When amorphous 55.1SiO$_2$–24.6B$_2$O$_3$–20.3Al$_2$O$_3$ (mol%) is calculated with r²SCAN+rVV10 (remark: a learned potential made the glass; the cells have voids), the harmonic c$_V$ at 500 K is 1.05 kJ/(kg K) and the harmonic c$_V$ at 600 K is 1.13 kJ/(kg K). When amorphous C$_{34}$Si$_{30}$N$_{19}$H$_{17}$ (mass density 2.119 g cm⁻³) is calculated with r²SCAN+rVV10 (remark: a learned potential made the glass; this method failed its lab check; its conductivities tend to be low), the κ$_{AF}$(600 K) is 0.982 W/mK.